When a pair made of a substitutional Sc impurity at the Hf site and a substitutional Ta impurity at the Hf site (ScHf–TaHf) in polar orthorhombic HfO₂ (space group Pca2₁) (charge +1, spin 1/2, about C1 symmetry, nucleus: O with 3 Hf at 2.01 to 2.23 Å, 2.57 Å from the atom with the most spin) is calculated with DFT-HSE06 (remark: the electron may be partly the host's own), the principal ¹⁷O hyperfine value (smallest in size) is 0.55 MHz, the principal ¹⁷O hyperfine value (middle in size) is 0.83 MHz, the principal ¹⁷O hyperfine value (largest in size) is -42.8 MHz and the core-polarization part of the isotropic ¹⁷O hyperfine coupling is 12.2 MHz. We ran DFT-HSE06 on a pair made of a substitutional Ga impurity at the Al site and a substitutional Y impurity at the Al site (GaAl–YAl) in α-Al₂O₃ (space group R3̄c) (charge -1, spin 1/2, about C1 symmetry, nucleus: O with 2 Al at 1.70 to 1.78 Å and 1 Y at 2.03 Å, 2.39 Å from the atom with the most spin) (remark: this charge is never the stable one) and found that its principal ¹⁷O hyperfine value (smallest in size) is -63.3 MHz, its principal ¹⁷O hyperfine value (middle in size) is -63.8 MHz, its principal ¹⁷O hyperfine value (largest in size) is -103 MHz and its core-polarization part of the isotropic ¹⁷O hyperfine coupling is 9.71 MHz. We ran DFT-HSE06 on a pair made of a substitutional W impurity at the Hf site and a H interstitial (W_{Hf}–Hᵢ) in HfZrO₄ (space group Pc) (polar orthorhombic phase, Hf and Zr in alternate (001) planes, charge -1, spin 1, about C1 symmetry, nucleus: O with 2 Zr at 2.01 to 2.14 Å, 1 W at 2.05 Å and 1 H at 2.30 Å, 2.05 Å from the atom with the most spin) and found that its principal ¹⁷O hyperfine value (smallest in size) is 1.78 MHz, its principal ¹⁷O hyperfine value (middle in size) is -8.04 MHz, its principal ¹⁷O hyperfine value (largest in size) is -9.25 MHz and its core-polarization part of the isotropic ¹⁷O hyperfine coupling is 3.32 MHz.